Calculated properties

Calculations on a neutral missing P atom (VP) (next to 1 Ga and 3 In) in In2GaP3 [P3m1, No. 156] (relative to the pure elements, supercell of 24 atoms) with MACE-MPA-0 (machine-learned potential) yield a formation energy of 1.84 eV.
Calculations on a neutral Cu-on-W antisite (6-fold site) in CuGaW2O8 [P2] (24-atom cell, from the pure elements) with DFT-PBEsol (remark: doubtful) yield a formation energy of 7.98 eV.
With DFT (LDA), we obtain for a neutral missing N atom (VN) in Hf4C3N [Pm-3m, No. 221] (relative to the pure elements, supercell of 32 atoms) (remark: doubtful: it includes the strain energy of another functional's geometry) a formation energy of 5.00 eV.
Calculations on a neutral missing As atom (VAs) in Al2PAs [P3m1, No. 156] (relative to the pure elements, supercell of 36 atoms) with MACE-MPA-0 (machine-learned potential) yield a formation energy of 3.22 eV.
Calculations on a neutral missing P atom (VP) in GaAlP2 [P-4m2, No. 115] (relative to the pure elements, supercell of 32 atoms) with DFT-PBEsol (remark: doubtful: it includes the strain energy of another functional's geometry) yield a formation energy of 3.89 eV.
Calculations on neutral Cu in an interstitial position (Cu_i) in cubic InN (32-atom cell, N-rich growth conditions) with DFT-PBEsol (remark: doubtful) yield a formation energy of 2.38 eV.
With DFT-PBE, we obtain for a neutral missing O atom (VO) in NaGdO2 [I41/amd, No. 141] (relative to the pure elements, supercell of 32 atoms) a formation energy of 6.25 eV.
With SCAN, we obtain for a neutral O vacancy in alpha-LiAlO2 [R-3m] (28-atom cell, from the pure elements) (remark: doubtful: it includes the strain energy of another functional's geometry) a formation energy of 7.51 eV.
With DFT-PBE, we obtain for a neutral missing Se atom (VSe) (site 2 of 3) in HfSnSSe3 [P3m1, No. 156] (relative to the pure elements, supercell of 24 atoms) (remark: doubtful: it includes the strain energy of another functional's geometry) a formation energy of 1.03 eV.
With DFT-PBE, we obtain for neutral Ni on the Ta site (NiTa) in TiTaNi4 [F-43m, No. 216] (relative to the pure elements, supercell of 24 atoms) a formation energy of -0.27 eV.
Calculations on the neutral Ge self-interstitial (Ge_i) in Ge3Si3N8 [R3, No. 146] (relative to the pure elements, supercell of 28 atoms) with PET-OMat-S+D3(BJ) (machine-learned potential) yield a formation energy of 8.25 eV.
Calculations on neutral Se on the S site (SeS) in Hf2SSe2Te [Pm, No. 6] (relative to the pure elements, supercell of 24 atoms) with PET-OMAD-S (machine-learned potential) (remark: doubtful: it includes the strain energy of another functional's geometry) yield a formation energy of 0.39 eV.
With SevenNet-0+D3(BJ) (machine-learned potential), we obtain for neutral Ge on the Zr site (GeZr) (site 2 of 2) in Zr2SiGeO8 [C2, No. 5] (relative to the pure elements, supercell of 24 atoms) a formation energy of 7.09 eV.
Calculations on neutral Au on the Cu site (AuCu) in L10 AuCu (32-atom cell, Au-rich growth conditions) with DFT-PBE yield a formation energy of 0.19 eV.
With DFT (LDA), we obtain for neutral As on the Al site (AsAl) (next to 4 P) in In2Al2P3As [Amm2, No. 38] (relative to the pure elements, supercell of 32 atoms) (remark: doubtful: it includes the strain energy of another functional's geometry) a formation energy of 2.39 eV.
With DFT (LDA), we obtain for neutral Al on the Zr site (AlZr) (next to 12 Al, 1 Sr and 3 Zr) in SrCaZr2Al8 [Cm, No. 8] (relative to the pure elements, supercell of 36 atoms) (remark: doubtful: it includes the strain energy of another functional's geometry) a formation energy of 2.03 eV.
With DFT-PBEsol, we obtain for a neutral Mo vacancy (site 2 of 2) in W2Mo3 [C2/m] (25-atom cell, W-rich) a formation energy of 3.20 eV.
Calculations on a neutral lattice vacancy (VFe) in Fe [I4/mmm, No. 139] (relative to the pure elements, supercell of 32 atoms) with MEAM (force field) yield a formation energy of 1.92 eV. As measured, Fe (α, Im-3m) has a vacancy formation energy of 1.6 eV (paramagnetic).
With DFT-PBE, we obtain for a neutral missing C atom (VC) in TiNbCN [P4/mmm, No. 123] (relative to the pure elements, supercell of 32 atoms) a formation energy of 0.27 eV.
With DFT-r2SCAN, we obtain for a neutral missing Te atom (VTe) (site 4 of 4) in SnGe4SeTe4 [Cm, No. 8] (relative to the pure elements, supercell of 30 atoms) (remark: doubtful: it includes the strain energy of another functional's geometry) a formation energy of 2.42 eV.
Calculations on neutral S on the Se site (SSe) in Ge2SSe [Pmn21, No. 31] (relative to the pure elements, supercell of 32 atoms) with DFT-PBE (remark: doubtful: it includes the strain energy of another functional's geometry) yield a formation energy of -0.15 eV.
With PBE+D3(BJ), we obtain for a neutral missing O atom (VO) (site 1 of 6) in GaAl3O6 [Cm, No. 8] (relative to the pure elements, supercell of 30 atoms) (remark: doubtful: it includes the strain energy of another functional's geometry) a formation energy of 6.57 eV.
Calculations on a neutral S vacancy in a sheet of NbS2 (36-atom cell, S-rich) with WC (remark: doubtful: it includes the strain energy of another functional's geometry) yield a formation energy of 1.89 eV.
Calculations on a neutral missing Sb atom (VSb) in InAlPSb [Pmm2, No. 25] (relative to the pure elements, supercell of 32 atoms) with WC (remark: doubtful: it includes the strain energy of another functional's geometry) yield a formation energy of 2.28 eV.
With DFT-PBEsol, we obtain for neutral Al on the Ag site (AlAg) in AgAl [P-6m2, No. 187] (36-atom cell, Al-rich growth conditions) a formation energy of 0.66 eV.
Calculations on a neutral Se vacancy in rhombohedral GeSe [R3m] (32-atom cell, Ge-rich) with DFT-PBEsol (remark: doubtful: it includes the strain energy of another functional's geometry) yield a formation energy of 1.70 eV.
Calculations on neutral Li in an interstitial position (Li_i) in InGaS3 [R32, No. 155] (relative to the pure elements, supercell of 30 atoms) with DFT-PBEsol yield a formation energy of -1.10 eV.
Calculations on neutral C in an interstitial position (C_i) in rutile TiO2 (24-atom cell, O-rich growth conditions) with DFT (LDA) (remark: doubtful: it includes the strain energy of another functional's geometry) yield a formation energy of 4.64 eV.
With DFT (LDA), we obtain for the neutral Si self-interstitial (Si_i) in CaZn2Si2 [Imm2, No. 44] (relative to the pure elements, supercell of 25 atoms) a formation energy of 2.62 eV.
With DFT-PBE, we obtain for a neutral missing N atom (VN) (site 1 of 2) in beta-Ge3N4 [P63/m, No. 176] (28-atom cell, Ge-rich growth conditions) (remark: doubtful: it includes the strain energy of another functional's geometry) a formation energy of 2.37 eV.
With SevenNet-0 (machine-learned potential), we obtain for a neutral P vacancy in TaNbAsP [Imm2] (36-atom cell, from the pure elements) a formation energy of 3.08 eV.
Calculations on a neutral Al vacancy (site 2 of 2) in dhcp Al [P63/mmc] (48-atom cell, from the pure elements) with DFT-PBEsol (remark: doubtful) yield a formation energy of 0.68 eV.